Compound	Symmetry	Method	Calculated bandgap energy [eV]
tetragonal barium niobium oxide (Ba2Nb5O9)	P4/mmm	r2SCAN	0.00
Sr2ZnN2	I4/mmm	HSE06	1.67